{"formula": "MoC", "sg": "P-6m2", "case": "dissolved Mn, rich limits set by the pure elements or spontaneous vacancies, ignoring other compounds", "xc": "r²SCAN", "remark": "not checked against measurements", "equilibrium activation energy for diffusion by the interstitial mechanism, relative to its most stable site (Mo-rich limit) [eV]": 6.28, "equilibrium activation energy for diffusion by the interstitial mechanism, relative to its most stable site (C-rich limit) [eV]": 6.71}
{"formula": "monoclinic HfO2", "sg": "P21/c", "case": "Ba on Hf's site next to interstitial Cu, charge +1, spin 1, about C1 symmetry, nucleus: O with 1 Cu at 1.90 Å, 2 Hf at 2.02 to 2.14 Å and 1 Ba at 2.44 Å, 1.9 Å from the atom with the most spin", "xc": "HSE", "¹⁷O HFC principal value Aii (lowest in magnitude) [MHz]": -12.3, "intermediate-magnitude principal value of the ¹⁷O hyperfine tensor [MHz]": -12.6, "¹⁷O HFC principal value Aii (greatest in magnitude) [MHz]": -35.1, "core contribution to the ¹⁷O Fermi contact term [MHz]": 5.99}
{"formula": "amorphous Ga-Zn-O with Ga:Zn = 2:1", "case": "O atom (bonded to 2 Ga and 1 Zn; 3.19 Å from the defect) at interstitial H (charge +1; as a hydroxyl; nearest metals Ga at 2.3 Å, Ga at 2.5 Å, Ga at 2.5 Å, Ga at 2.7 Å and Zn at 2.8 Å)", "xc": "HSE06 on r2SCAN geometries", "remark": "such values missed their lab check; a learned potential made the glass; includes a lasting rearrangement of the glass", "electric quadrupole coupling constant C_Q of the O-17 nucleus [MHz]": 4.16}
{"formula": "α-In2Se3-type monolayer of Ga2SSe2 (S-Ga-Se-Ga-Se from the bottom)", "case": "the polar form is the one with its fourfold metal below, lowest form kept from a search in a 2×2 cell, on the polar form's lattice, space group Pm", "xc": "r2SCAN+rVV10", "remark": "not checked against measurements; only roughly relaxed, and may have returned to the polar or another known form", "energy relative to the polar phase [meV per 5-atom cell]": 25.00, "absolute potential difference between the vacua on its two sides [V]": 0.99, "thickness between the outermost atomic planes [Å]": 7.44}
{"formula": "clean α-Al2O3(1-102) surface", "case": "etch step CH3Cl(g) → CH3 (on 1 O) + Cl (on 1 Al) (CH3Cl breaking its C-Cl bond), 1.22 nm² cell", "xc": "r2SCAN+rVV10", "remark": "charges from the smooth valence density", "total QTAIM charge of the gas-derived atoms at the transition state [e]": -0.19, "net Bader charge on the atoms originating from the gas, with the products adsorbed [e]": -0.26}
{"formula": "amorphous 10:1:1 indium-gallium-zinc oxide", "case": "O atom (bonded to 2 In and 1 Zn; to 3 In and 1 Zn without the defect; 3.04 Å from the defect) at an O vacancy holding two H (charge 0; as two H on metals; the missing O was bonded to 3 In and 1 Ga; nearest metals Ga at 1.8 Å, In at 2.3 Å, In at 2.4 Å, In at 2.5 Å and In at 3.6 Å)", "xc": "r²SCAN", "remark": "not checked against measurements; a learned potential made the glass; includes a lasting rearrangement of the glass; with the core hole its sign may differ", "O 1s BE shift (initial state only) vs. mean O BE of the defect-free film [eV]": -0.58, "O 1s BE shift (initial state only, same atom, defective minus pristine) [eV]": -0.19}
{"formula": "monoclinic HfO2 (P21/c) alloyed with Sc and W at 12.5% and 6.25% of the metal sites, respectively", "case": "stress-free, one quasi-random Hf26Sc4W2O64 cell", "xc": "r2SCAN+rVV10", "mean static k value at fixed strain": 18.5, "smallest principal component of the clamped static dielectric tensor": 14.9, "intermediate principal static dielectric constant (strain-clamped)": 19.2, "largest principal low-frequency dielectric constant, clamped (fixed strain)": 21.2}
{"formula": "Sr adatom on a free-standing 1H-MoSe2 monolayer with two neighbouring V_Se2 column vacancies, top and bottom Se missing in each", "xc": "RPBE on r2SCAN+rVV10 geometries", "remark": "not checked against measurements; leaving the opening costs more", "ΔE‡ for passage through the sheet, relative to the landing site [eV]": 1.19}
{"formula": "vitreous La2Si2O7", "case": "reaction Si-O + HBr → Si-Br + H-O of one molecule with one Si-O bond, at one 1.68 Å bond picked for a low transition state, with the attacked Si bonded to 4 O, and the leaving O to 2 Si and 1 La at angles of 115° and 122° to the bond, in the product", "xc": "r2SCAN+rVV10", "remark": "a learned potential made the glass; other bonds change too; the molecule splits at another bond first", "d(Si–O) between the attacked and leaving atoms [Å]": 3.31, "internuclear distance r between the attacked silicon and the bromine of the attacking molecule [Å]": 2.27, "separation between the incoming molecule's Br and the transferred H [Å]": 2.85, "O(leaving)–H(transferred) distance [Å]": 1.01}
{"formula": "amorphous In-Ga-O with In:Ga = 1:1", "case": "In atom (bonded to 6 O at 2.14 to 2.32 Å), defect-free, quenched sample 8", "xc": "r²SCAN", "remark": "such values missed their lab check, which had only other elements; a learned potential made the glass", "C_Q (e²qQ/h) of ¹¹⁵In [MHz]": 120, "asymmetry ηQ of the quadrupole coupling tensor": 0.69}
{"formula": "wurtzite gallium mononitride", "sg": "P63mc", "case": "complex formed by an iron dopant on a gallium site and a calcium dopant on a gallium site, charge +1, spin 5/2, about Cs symmetry, nucleus: Ga with 4 N at 1.94 to 1.97 Å, 3.17 Å from the atom with the most spin, mean of 2 alike", "xc": "r2SCAN on HSE06 geometries", "remark": "the ground state is unsure", "⁶⁹Ga nuclear quadrupole coupling eQV_zz/h [MHz]": 8.00, "site spin magnetisation (Voronoi-cell integration) [electrons]": 0.009}
{"formula": "m-zirconium(IV) oxide", "case": "complex formed by a nitrogen dopant on an oxygen site and a magnesium dopant on a zirconium site, charge 0, spin 1/2, on the O site with 3 Zr at a mean 2.09 Å, about C1 symmetry, nucleus: O with 3 Zr at 2.03 to 2.14 Å, 2.67 Å from the atom with the most spin", "xc": "r2SCAN on HSE06 geometries", "remark": "in a test radical the isotropic part was over 25% off the all-electron value", "¹⁷O isotropic hyperfine coupling constant [MHz]": -14.3, "anisotropic ¹⁷O hyperfine coupling constant b (A∥ = a + 2b) [MHz]": -6.34}